crystal  symmetry  theory  result  experiment
NiUSi  Pnma, No. 62  r2SCAN meta-GGA  mass density 10.64 g cm⁻³; energy relative to competing phases 31 meV per atom; cohesive energy (E_coh) 5.48 eV per atom; Fermi-level density of states 0.67 per eV per atom  -
YPtSn  F-43m  r2SCAN meta-GGA  mass density 9.23 g cm⁻³; energy relative to competing phases 56 meV per atom; cohesive energy (E_coh) 5.48 eV per atom; Fermi-level density of states 0.99 per eV per atom  -
potassium iodoplatinate  P4/mnc, No. 128  GGA-PBE  mass density 4.74 g cm⁻³; energy relative to competing phases -19 meV per atom; cohesive energy (E_coh) 2.45 eV per atom  K2PtI6 (cubic, Fm-3m): density 4.96 g/cm³
PtCu3Te2I3  P-3m1, No. 164  r²SCAN+rVV10  mass density 7.01 g cm⁻³; energy relative to competing phases 1 meV per atom; cohesive energy (E_coh) 3.37 eV per atom  -
MnLiSb  P4/nmm, No. 129  r²SCAN+rVV10  mass density 4.73 g cm⁻³; energy relative to competing phases 25 meV per atom; cohesive energy (E_coh) 3.10 eV per atom  -
AgKH2  I4/mcm, No. 140  r2SCAN meta-GGA  mass density 3.61 g cm⁻³; energy relative to competing phases 40 meV per atom; cohesive energy (E_coh) 2.22 eV per atom  -
PCl4  P-421m, No. 113  r²SCAN+D4  mass density 2.07 g cm⁻³  -
ThTl2OF4  Amm2, No. 38  r2SCAN meta-GGA  mass density 7.84 g cm⁻³; energy relative to competing phases 105 meV per atom; cohesive energy (E_coh) 5.10 eV per atom  -